{"compound": "CsPdH2", "space_group": "Cmcm, no. 63", "method": "DFT-r2SCAN", "wavelength of the reflectance dip [nm]": 630, "dip reflectance [%]": 12}
{"compound": "AgCr2S4", "space_group": "Fd-3m, no. 227", "method": "DFT-r2SCAN", "net spin moment [Bohr magnetons per atom]": 0.7}
{"compound": "B20 manganese silicide", "space_group": "P213, no. 198", "method": "DFT-r2SCAN", "Im ε_inter at ħω = 0.5 eV": 40, "Im ε_inter at ħω = 0.75 eV": 45, "Im ε_inter at ħω = 1 eV": 32, "Im ε_inter at ħω = 1.25 eV": 22, "Im ε_inter at ħω = 1.5 eV": 19, "Im ε_inter at ħω = 2 eV": 18}
{"compound": "CuSc6Se5", "space_group": "C2/m, no. 12", "method": "DFT-r2SCAN", "second-order elastic constant C44 [GPa]": 62.5, "second-order elastic constant C55 [GPa]": 62.0, "second-order elastic constant C66 [GPa]": 51.7, "second-order elastic constant C15 [GPa]": -13.7, "second-order elastic constant C25 [GPa]": 14.6, "second-order elastic constant C35 [GPa]": -0.4}
{"compound": "SrCaAs2", "space_group": "P-62m, no. 189", "method": "r²SCAN+rVV10", "As 4s electron count per atom (filled states)": 1.7, "E_F-referenced center of mass of the occupied As 4s partial DOS [eV]": -10.24, "As 4p electron count per atom (filled states)": 4.4, "E_F-referenced center of mass of the occupied As 4p partial DOS [eV]": -2.15}
{"compound": "CuFeTeO6", "space_group": "P42nm", "method": "r²SCAN+U", "in-plane (ab) hole effective mass [m₀]": 1.9, "m_h* (∥ c) [m₀]": 3.2}
{"compound": "ScTa2Ru", "space_group": "Immm", "method": "DFT-r2SCAN", "reflectivity (450 nm) [%]": 57, "reflectivity (550 nm) [%]": 58, "reflectivity (633 nm) [%]": 55, "reflectivity (650 nm) [%]": 55}
{"compound": "Sc2Au4ZnIn", "space_group": "R-3m", "method": "DFT-r2SCAN", "incompressibility [GPa]": 117}